{"compound": "ZrGe2", "space_group": "Fddd", "method": "PBEsol", "E_form [eV atom⁻¹]": -0.65}
{"compound": "trigonal Re1 Se2 Te2 W1", "space_group": "P3m1", "method": "r²SCAN+D3(BJ)", "E_form [eV atom⁻¹]": -0.13}
{"compound": "trigonal Al2 O6 Sn1 Zn1", "space_group": "P3̄m1", "method": "MACE-MPA-0+D3(BJ) (machine-learned potential)", "E_form [eV atom⁻¹]": -2.33}
{"compound": "tetragonal O9 Pb3 Si1 Ti2", "space_group": "P4/mmm", "method": "MACE-MPA-0 (machine-learned potential)", "E_form [eV atom⁻¹]": -2.27}
{"compound": "trigonal N2 Ta1 V1", "space_group": "P3m1", "method": "PBEsol", "E_form [eV atom⁻¹]": -1.11}
{"compound": "wurtzite gallium nitride", "experiment": "formation enthalpy -37.7 kcal/mol, or -0.817 eV/atom (N2 equilibrium pressure)", "method": "PET-MAD-S 1.6+D3(BJ) (machine-learned potential)", "E_form [eV atom⁻¹]": -0.73}
{"compound": "tetragonal Bi1 O6 Sc1 Ti2", "space_group": "P4/mmm", "method": "r2SCAN", "remark": "doubtful: it includes the strain energy of another functional's geometry", "E_form [eV atom⁻¹]": -2.53}
{"compound": "rhombohedral ordered Ge₀.₈₇₅Si₀.₁₂₅", "space_group": "R3", "method": "SevenNet-l3i5 (machine-learned potential)", "E_form [eV atom⁻¹]": 0.11}